Cu$_3$Au$_3$Al$_2$ (#71) / r²SCAN / worst-axis ρ$_{0λ}$ 10.6 ×10⁻¹⁶ Ω m²
BaRh$_4$As$_2$ (#136) / r²SCAN / worst-axis ρ$_{0λ}$ 30.3 ×10⁻¹⁶ Ω m²
TiRhAl (P63/mmc) / r²SCAN / worst-axis ρ$_{0λ}$ 26.2 ×10⁻¹⁶ Ω m²
Hf$_2$Ni$_2$Cu (#71) / r²SCAN / worst-axis ρ$_{0λ}$ 22.1 ×10⁻¹⁶ Ω m²
V$_{10}$Ge$_7$ (#162) / r²SCAN / worst-axis ρ$_{0λ}$ 26.7 ×10⁻¹⁶ Ω m² / current spin polarization -8 %
MnNiRhPt (Pmmm) / r²SCAN / worst-axis ρ$_{0λ}$ 12.1 ×10⁻¹⁶ Ω m² / current spin polarization -4 %
Zr2IrSi2 (P4/mbm) / r²SCAN / worst-axis ρ$_{0λ}$ 43.2 ×10⁻¹⁶ Ω m²
Ta$_2$Rh$_5$Pt (#55) / r²SCAN / worst-axis ρ$_{0λ}$ 11.8 ×10⁻¹⁶ Ω m²
RaMg$_3$Pb$_2$ (#12) / r²SCAN / worst-axis ρ$_{0λ}$ 76.5 ×10⁻¹⁶ Ω m²
Y$_2$TaIr$_4$Ga$_3$ (#115) / r²SCAN / worst-axis ρ$_{0λ}$ 30.5 ×10⁻¹⁶ Ω m²
Y$_2$CoPdGe$_4$ (#38) / r²SCAN / worst-axis ρ$_{0λ}$ 38.0 ×10⁻¹⁶ Ω m²
Ni$_2$PdCu$_6$ (#187) / r²SCAN / worst-axis ρ$_{0λ}$ 15.9 ×10⁻¹⁶ Ω m² / current spin polarization 14 %
La3FeCu (C2/m) / r²SCAN / worst-axis ρ$_{0λ}$ 35.1 ×10⁻¹⁶ Ω m² / current spin polarization 3 %
Y2ScHfAs4 (P2/m) / r²SCAN / worst-axis ρ$_{0λ}$ 25.0 ×10⁻¹⁶ Ω m²
Rh$_5$Pt$_4$Zn (#47) / r²SCAN / worst-axis ρ$_{0λ}$ 9.50 ×10⁻¹⁶ Ω m²
Sc$_2$MnCo$_2$ (#71) / r²SCAN / worst-axis ρ$_{0λ}$ 21.3 ×10⁻¹⁶ Ω m² / current spin polarization 45 %
Zr$_2$Ti$_5$Co$_2$Zn (#127) / r²SCAN / worst-axis ρ$_{0λ}$ 30.2 ×10⁻¹⁶ Ω m² / current spin polarization -3 %
Mg3Hg (P63/mmc) / r²SCAN / worst-axis ρ$_{0λ}$ 27.6 ×10⁻¹⁶ Ω m²
TiRhIrPt (Pmmm) / r²SCAN / worst-axis ρ$_{0λ}$ 11.9 ×10⁻¹⁶ Ω m²
Mg$_8$Ir$_2$Zn (#12) / r²SCAN / worst-axis ρ$_{0λ}$ 29.9 ×10⁻¹⁶ Ω m²
Pd2Pt8Sb (C2/m) / r²SCAN / worst-axis ρ$_{0λ}$ 13.1 ×10⁻¹⁶ Ω m²
MoNiPt$_2$ (#47) / r²SCAN / worst-axis ρ$_{0λ}$ 10.5 ×10⁻¹⁶ Ω m²
Nd$_2$Mn$_3$Cu$_9$As$_7$ (#174) / r²SCAN / worst-axis ρ$_{0λ}$ 209 ×10⁻¹⁶ Ω m² / current spin polarization -1 %
Eu$_2$VO$_4$ (#12) / r²SCAN+U / worst-axis ρ$_{0λ}$ 109 ×10⁻¹⁶ Ω m² / current spin polarization 100 %
TiPd$_{12}$Bi$_3$ (#123) / r²SCAN / worst-axis ρ$_{0λ}$ 23.4 ×10⁻¹⁶ Ω m²
PrNiP (#194) / r²SCAN / worst-axis ρ$_{0λ}$ 38.9 ×10⁻¹⁶ Ω m²
ZrTi$_2$Te (#63) / r²SCAN / worst-axis ρ$_{0λ}$ 30.5 ×10⁻¹⁶ Ω m²
Sc$_8$InGa$_2$ (#71) / r²SCAN / worst-axis ρ$_{0λ}$ 104 ×10⁻¹⁶ Ω m²
Sr$_2$MgReO$_6$ (#87) / r²SCAN / worst-axis ρ$_{0λ}$ 35.3 ×10⁻¹⁶ Ω m² / current spin polarization 100 %
Zr5Sb3P (P63/mcm) / r²SCAN / worst-axis ρ$_{0λ}$ 23.8 ×10⁻¹⁶ Ω m²
Hf$_4$ON (#14) / r²SCAN / worst-axis ρ$_{0λ}$ 29.6 ×10⁻¹⁶ Ω m²
Sc$_5$CuZn$_4$ (#123) / r²SCAN / worst-axis ρ$_{0λ}$ 14.3 ×10⁻¹⁶ Ω m²